Formula  Symmetry  Case  Method  Remark  Result
Zr3NiCu2Al3(10-10) surface  P-62m  22.5-Å-thick slab  DFT (LDA)  -  work function φ 3.6 eV
Ge2Si  P21  -  hybrid DFT (HSE06)  -  shortest distance between non-H atoms 2.372 Å
RuCoAl2  Cmmm  -  BLYP  -  DOS within ~0.4 eV of E_F 0.681 states/eV per atom
Ba2LaRuO6  P-1  radium atom occupying a lanthanum lattice site, site fraction 1/4  DFT (PBEsol)  not the ground state  net spin magnetization integrated over the cell 11 Bohr magnetons